Calculated properties

Crystal	Symmetry	System	Theory	DOS within ~0.4 eV of E_F [states/eV per atom]
AlCu2Ag	Pm	Au_Ag (next to 2 Ag, 5 Al and 5 Cu), 25% Au	WC	0.266
InAgSeTe	R3m	-	r²SCAN+SOC	0.237